r²SCAN run on MoCo2Pt, film, in (100) orientation,, ca. 7 Å thick (remark: doubtful) finished: work function = 4.8 eV
HSE12 run on Sc6Sn2N(111) slab (space group Fm-3m), thickness t = 5.1 Å finished: work function = 4.1 eV
HSE06 run on Ba2Sr6Au (space group Fm-3m), (111) surface, 14.1 Å film finished: work function = 2.6 eV
r²SCAN+SOC run on SrMg2AuGa(100) slab (space group I4mm), thickness t = 8.9 Å finished: work function = 3.4 eV
LDA run on MgAgSn(110) slab (space group I4/mmm), thickness t = 6.8 Å finished: work function = 4.1 eV
HISS run on Co2Pt4Ni3(001) slab (space group C2/m), thickness t = 12.8 Å finished: work function = 4.5 eV
vdW-DF3-opt1 run on TaNbN(001) slab (space group P21/m), thickness t = 10.8 Å finished: work function = 3.9 eV
HSE06 run on Ti2TaMo3(110) slab (space group P4mm), thickness t = 4.4 Å finished: work function = 4.6 eV
HSE06 run on MgAg4Al2(0001) slab (space group R-3m), thickness t = 13.9 Å (remark: doubtful) finished: work function = 3.7 eV
PBEsol run on FeCoNi3 (space group Cmcm), (001) surface, 3.5 Å film finished: work function = 4.8 eV
HSE03 run on Y2Rh2Zn (space group Immm), (010) surface, 11.6 Å film finished: work function = 3.4 eV
MGGAC run on HfWO4, film, in (100) orientation,, ~10 Å thick ({110} of the parent tetragonal lattice), outermost O replaced by Se finished: work function = 5.5 eV
PBEsol run on Rh3Ga(100) slab (space group I4/mmm), thickness t = 7.7 Å finished: work function = 4.9 eV
HSE12+SOC run on CaAu2Si2(100) slab (space group I4/mmm), thickness t = 6.5 Å (remark: doubtful) finished: work function = 4.2 eV
PBEsol run on Sr2CaIr (space group Pnma), (010) surface, 4.8 Å film finished: work function = 2.6 eV
HSE12s run on Hf2Zr7 (space group P-62m), (10-10) surface, 22.4 Å film finished: work function = 4.3 eV
PBEsol run on Ca6PdAu5(010) slab (space group Cmmm), thickness t = 15.1 Å finished: work function = 2.9 eV
PBEsol run on SrRu2SiP(100) slab (space group I4mm), thickness t = 4.1 Å finished: work function = 3.8 eV
PBEsol run on cobalt phosphosulphide(010) slab (space group P21/c), thickness t = 8.0 Å finished: work function = 5.0 eV
PBEsol run on PdSnS(010) slab (space group Pca21), thickness t = 12.2 Å finished: work function = 4.1 eV
PBEsol run on Fe3PtNi2, (110) film, about 7 Å thick (on the ordered crystal's own axes) finished: work function = 4.9 eV
r²SCAN run on VSe5, vanadium-site Ti (Ti_V) in a sheet, 1 out of 6 (remark: doubtful) finished: work function = 4.6 eV
HSE12s run on Zr5Ru4Ni(110) slab (space group P4/mmm), thickness t = 4.5 Å finished: work function = 3.9 eV
PBEsol run on Ta6Nb5(001) slab (space group C2/m), thickness t = 12.4 Å finished: work function = 3.9 eV
v2-sregTM run on Ca6AuSb2, (10-10) film, about 14 Å thick (on the ordered crystal's own axes), with Sr for the outermost Ca finished: work function = 2.4 eV
HISS run on EuGa4(100) slab (space group I4/mmm), thickness t = 4.3 Å finished: work function = 4.2 eV
r²SCAN+SOC run on IrPt(001) slab (space group I41/amd), thickness t = 11.6 Å finished: work function = 5.7 eV
PBEsol run on hcp calcium metal(0001) slab (space group P63/mmc), thickness t = 19.2 Å finished: work function = 3.1 eV; vs measured: Ca (fcc, Fm-3m): work function 2.9 eV
rev-vdW-DF2 run on TiWN(110) slab (space group I41md), thickness t = 8.9 Å finished: work function = 3.8 eV
LDA run on HgAs2(10-11) slab (space group P-3m1), thickness t = 13.9 Å finished: work function = 4.8 eV
HSE06 run on Co2NiAl4(11-20) slab (space group R3m), thickness t = 4.1 Å finished: work function = 4.3 eV
HSE06 run on TiCoNiZn(100) slab (space group I-4m2), thickness t = 7.7 Å finished: work function = 4.3 eV